DFT results

Crystal, Symmetry, Case, Theory, Mean nearest-neighbour distance [Å], min. O–1NN distance [Å], Largest O–ligand distance in the first coordination shell [Å]
karrooite (MgTi2O5), Cmcm, +2.25% shear strain between [010] and [001], GGA-PBEsol, 1.884, 1.805, 2.225